formula & case & functional & remark & ΔBE(Ga 2p) relative to the Ga mean in the defect-free film [eV] \\
\hline
underdense amorphous InGaZnO4 of density 5.24 g/cm³ & Ga atom (with a share of the trapped electrons; neighbours O at 1.90, 1.91 and 2.06 Å; nearest metal Zn at 2.42 Å; 3.3 Å from the defect) at interstitial H (charge -1; as a hydroxyl; nearest metals Ga at 2.5 Å, Ga at 2.7 Å, In at 2.7 Å, Ga at 3.3 Å and Zn at 3.3 Å) & LAK ΔSCF on r2SCAN geometries & not checked against measurements; a learned potential made the glass; metals trap two of the electrons, and in HSE06 such forms are almost never as stable as charge +1; includes a lasting rearrangement of the glass; without the cell's charged background, about 0.2 eV higher per unit of positive charge & -0.32 \\